Simulation summary

## monoclinic Co8AgNiPt2 (P2/m), +1% uniaxial strain along [010]
DFT (PBEsol) results
magnetic moment: 1.26 μB/atom

## cubic AlAuCo (F-43m)
SOGGA results
remark: not the ground state
formation energy: 0.21 eV/atom